First-principles data

r²SCAN gives Ca1 In6 Sn2 (P$\bar{3}$m1, trigonal) a bulk modulus B$_{0}$ of 43 GPa. r²SCAN gives La1 N1 Ni1 Si1 (P4/nmm, tetragonal) a bulk modulus B$_{0}$ of 148 GPa. r²SCAN gives BaIr2Zn (R3m) a bulk modulus B$_{0}$ of 92 GPa. r²SCAN predicts that Ge2 La1 Mg6 (P4/mmm, tetragonal) has a bulk modulus B$_{0}$ of 52 GPa. r²SCAN predicts that Ba2 Cu3 (R$\bar{3}$m, rhombohedral) has a bulk modulus B$_{0}$ of 31 GPa. r²SCAN predicts that Nb2 Ru3 Sn2 (R3m, rhombohedral) has a bulk modulus B$_{0}$ of 204 GPa. r²SCAN predicts that In12 La3 Ti1 (P4/mmm, tetragonal) has a bulk modulus B$_{0}$ of 55 GPa. r²SCAN gives ZrCu (Pm-3m) a bulk modulus B$_{0}$ of 126 GPa. When ZrCu (amorphous) is measured, the bulk modulus is 121.5 GPa (ultrasonic velocity).